Simulation summary

r²SCAN predicts that LiIrSi2O6 (space group R3) has an elastic stiffness coefficient c33 of 374.2 GPa, an elastic stiffness coefficient c44 of 84.98 GPa, a Poisson's ratio (Hill) of 0.312, an isotropic aggregate VP of 7.212 km/s, a polycrystalline transverse sound velocity of 3.767 km/s and a Debye temperature ΘD from the average sound velocity of 613.3 K.
GGA-PBEsol predicts that trigonal BaZnBiH (space group P3m1, no. 156) (on the lattice of SrZnBiH) has an elastic stiffness coefficient c33 of 66.38 GPa, an elastic stiffness coefficient c44 of 44.24 GPa, a Poisson's ratio (Hill) of 0.241, an isotropic aggregate VP of 3.701 km/s, a polycrystalline transverse sound velocity of 2.162 km/s and a Debye temperature ΘD from the average sound velocity of 255.8 K.
r²SCAN gives rhombohedral Ca2Pd3Ga (space group R-3m, no. 166) an elastic stiffness coefficient c33 of 170.2 GPa, an elastic stiffness coefficient c44 of 21.43 GPa, a Poisson's ratio (Hill) of 0.333, an isotropic aggregate VP of 4.536 km/s, a polycrystalline transverse sound velocity of 2.269 km/s and a Debye temperature ΘD from the average sound velocity of 285.2 K.
GGA-PBEsol predicts that tetragonal Hf4Pd5In (space group P4/mmm, no. 123) has an elastic stiffness coefficient c33 of 175.4 GPa, an elastic stiffness coefficient c44 of 42.06 GPa, a Poisson's ratio (Hill) of 0.391, an isotropic aggregate VP of 3.882 km/s, a polycrystalline transverse sound velocity of 1.641 km/s and a Debye temperature ΘD from the average sound velocity of 211.8 K.
GGA-PBEsol predicts that rhombohedral Sc2Rh4ZnAl (space group R-3m, no. 166) has an elastic stiffness coefficient c33 of 288.6 GPa, an elastic stiffness coefficient c44 of 75.98 GPa, a Poisson's ratio (Hill) of 0.307, an isotropic aggregate VP of 5.754 km/s, a polycrystalline transverse sound velocity of 3.035 km/s and a Debye temperature ΘD from the average sound velocity of 414.0 K.
r²SCAN gives rhombohedral MgCd3S4 (space group R-3m, no. 166) an elastic stiffness coefficient c33 of 138.2 GPa, an elastic stiffness coefficient c44 of 41.02 GPa, a Poisson's ratio (Hill) of 0.284, an isotropic aggregate VP of 5.162 km/s, a polycrystalline transverse sound velocity of 2.834 km/s and a Debye temperature ΘD from the average sound velocity of 348.4 K.
r²SCAN predicts that rhombohedral Ir3Al3Si (space group R-3m, no. 166) has an elastic stiffness coefficient c33 of 356.7 GPa, an elastic stiffness coefficient c44 of 78.51 GPa, a Poisson's ratio (Hill) of 0.321, an isotropic aggregate VP of 5.450 km/s, a polycrystalline transverse sound velocity of 2.798 km/s and a Debye temperature ΘD from the average sound velocity of 381.3 K.
GGA-PBEsol predicts that tetragonal HfZrTi2Fe2Ru2 (space group P-4m2, no. 115) has an elastic stiffness coefficient c33 of 377.7 GPa, an elastic stiffness coefficient c44 of 69.38 GPa, a Poisson's ratio (Hill) of 0.309, an isotropic aggregate VP of 5.793 km/s, a polycrystalline transverse sound velocity of 3.048 km/s and a Debye temperature ΘD from the average sound velocity of 414.5 K.
GGA-PBEsol predicts that hexagonal CaCuOS (space group P63mc, no. 186) has an elastic stiffness coefficient c33 of 89.22 GPa, an elastic stiffness coefficient c44 of 26.79 GPa, a Poisson's ratio (Hill) of 0.349, an isotropic aggregate VP of 5.413 km/s, a polycrystalline transverse sound velocity of 2.608 km/s and a Debye temperature ΘD from the average sound velocity of 345.6 K.
GGA-PBEsol predicts that tetragonal Ta4Cu (space group I4/m, no. 87) has an elastic stiffness coefficient c33 of 251.0 GPa, an elastic stiffness coefficient c44 of 69.48 GPa, a Poisson's ratio (Hill) of 0.391, an isotropic aggregate VP of 4.064 km/s, a polycrystalline transverse sound velocity of 1.717 km/s and a Debye temperature ΘD from the average sound velocity of 226.3 K.
r²SCAN predicts that Nb4Co3 (space group P6/mmm) has an elastic stiffness coefficient c33 of 426.6 GPa, an elastic stiffness coefficient c44 of 82.02 GPa, a Poisson's ratio (Hill) of 0.279, an isotropic aggregate VP of 6.420 km/s, a polycrystalline transverse sound velocity of 3.552 km/s and a Debye temperature ΘD from the average sound velocity of 484.2 K.
r²SCAN gives LiTaO3 (space group R-3c) an elastic stiffness coefficient c33 of 301.0 GPa, an elastic stiffness coefficient c44 of 124.9 GPa, a Poisson's ratio (Hill) of 0.225, an isotropic aggregate VP of 6.519 km/s, a polycrystalline transverse sound velocity of 3.885 km/s and a Debye temperature ΘD from the average sound velocity of 582.8 K. Experimentally, LiTaO3 (R3c) has a longitudinal speed of sound of 6.19 km/s (acoustic velocity for backward Brillouin scattering) and a Debye temperature of 504 K (from elastic constants, tantalum-rich crystal). Experimentally, LiTaO3 (trigonal, R3c) has a Poisson's ratio of 0.207 (298 K, Hill average of measured adiabatic single-crystal elastic constants) and a transverse speed of sound of 3.514 km/s (298 K, Hill average of measured adiabatic single-crystal elastic constants).
r2SCAN+D3(BJ) gives trigonal TiPt2Se3Te3 (space group P3m1, no. 156) an elastic stiffness coefficient c33 of 33.53 GPa, an elastic stiffness coefficient c44 of 23.41 GPa and a Poisson's ratio (Hill) of 0.237.
r²SCAN gives V7Zn (space group I4/mmm) an elastic stiffness coefficient c33 of 248.1 GPa, an elastic stiffness coefficient c44 of 23.76 GPa, a Poisson's ratio (Hill) of 0.402, an isotropic aggregate VP of 5.961 km/s, a polycrystalline transverse sound velocity of 2.416 km/s and a Debye temperature ΘD from the average sound velocity of 343.6 K.
r²SCAN predicts that tetragonal MgScAl6 (space group P4/mmm, no. 123) has an elastic stiffness coefficient c33 of 157.7 GPa, an elastic stiffness coefficient c44 of 61.08 GPa, a Poisson's ratio (Hill) of 0.222, an isotropic aggregate VP of 7.610 km/s, a polycrystalline transverse sound velocity of 4.548 km/s and a Debye temperature ΘD from the average sound velocity of 580.7 K.
r²SCAN predicts that tetragonal Hf2SiGeO8 (space group I-4m2, no. 119) has an elastic stiffness coefficient c33 of 485.6 GPa, an elastic stiffness coefficient c44 of 105.0 GPa, a Poisson's ratio (Hill) of 0.302, an isotropic aggregate VP of 7.180 km/s, a polycrystalline transverse sound velocity of 3.822 km/s and a Debye temperature ΘD from the average sound velocity of 569.8 K.
GGA-PBEsol gives tetragonal La2Lu2Ge2O (space group I4/mmm, no. 139) an elastic stiffness coefficient c33 of 150.1 GPa, an elastic stiffness coefficient c44 of 30.93 GPa, a Poisson's ratio (Hill) of 0.264, an isotropic aggregate VP of 4.194 km/s, a polycrystalline transverse sound velocity of 2.374 km/s and a Debye temperature ΘD from the average sound velocity of 278.0 K.
HSE gives rhombohedral TlScF6 (space group R-3, no. 148) an elastic stiffness coefficient c33 of 45.19 GPa, an elastic stiffness coefficient c44 of 21.04 GPa, a Poisson's ratio (Hill) of -0.007, an isotropic aggregate VP of 2.777 km/s, a polycrystalline transverse sound velocity of 1.971 km/s and a Debye temperature ΘD from the average sound velocity of 245.3 K.
GGA-PBEsol gives tetragonal TiMo4Ge3 (space group I4/mmm, no. 139) (on the lattice of TiRu4Ge3) an elastic stiffness coefficient c33 of 334.7 GPa, an elastic stiffness coefficient c44 of 142.6 GPa, a Poisson's ratio (Hill) of 0.386, an isotropic aggregate VP of 6.337 km/s, a polycrystalline transverse sound velocity of 2.728 km/s and a Debye temperature ΘD from the average sound velocity of 385.0 K.
GGA-PBEsol predicts that tetragonal Cd2HgZn2Te5 (space group I-4m2, no. 119) (on the lattice of Mg2HgZn2Te5) has an elastic stiffness coefficient c33 of 62.02 GPa, an elastic stiffness coefficient c44 of 22.85 GPa, a Poisson's ratio (Hill) of 0.339, an isotropic aggregate VP of 3.317 km/s, a polycrystalline transverse sound velocity of 1.637 km/s and a Debye temperature ΘD from the average sound velocity of 173.5 K.
GGA-PBEsol gives rhombohedral HgZnSSe (space group R3m, no. 160) an elastic stiffness coefficient c33 of 107.4 GPa, an elastic stiffness coefficient c44 of 19.03 GPa, a Poisson's ratio (Hill) of 0.347, an isotropic aggregate VP of 3.716 km/s, a polycrystalline transverse sound velocity of 1.800 km/s and a Debye temperature ΘD from the average sound velocity of 209.1 K.
GGA-PBEsol gives VMoPd8 (space group P4/m) an elastic stiffness coefficient c33 of 302.1 GPa, an elastic stiffness coefficient c44 of 121.8 GPa, a Poisson's ratio (Hill) of 0.329, an isotropic aggregate VP of 5.425 km/s, a polycrystalline transverse sound velocity of 2.741 km/s and a Debye temperature ΘD from the average sound velocity of 376.8 K.
r²SCAN gives rhombohedral Fe2OsB3 (space group R32, no. 155) an elastic stiffness coefficient c33 of 699.4 GPa, an elastic stiffness coefficient c44 of 206.3 GPa, a Poisson's ratio (Hill) of 0.254, an isotropic aggregate VP of 7.414 km/s, a polycrystalline transverse sound velocity of 4.257 km/s and a Debye temperature ΘD from the average sound velocity of 679.6 K.
GGA-PBEsol predicts that trigonal Ca2TeF2 (space group P-3m1, no. 164) has an elastic stiffness coefficient c33 of 117.5 GPa, an elastic stiffness coefficient c44 of 36.61 GPa, a Poisson's ratio (Hill) of 0.271, an isotropic aggregate VP of 4.768 km/s, a polycrystalline transverse sound velocity of 2.672 km/s and a Debye temperature ΘD from the average sound velocity of 324.5 K.